r²SCAN+rVV10 predicts that Br5Te2Zr [C2/m, monoclinic] has a 4d-projected electron count per Zr site in the occupied bands of 2.5, a 5s-projected electron count per Te site in the occupied bands of 1.9, a mean energy of the filled tellurium 5s states measured from the valence band edge of -10.53 eV, a 5p-projected electron count per Te site in the occupied bands of 3.7, a mean energy of the filled tellurium 5p states measured from the valence band edge of -2.28 eV and a 4p-projected electron count per Br site in the occupied bands of 5.4.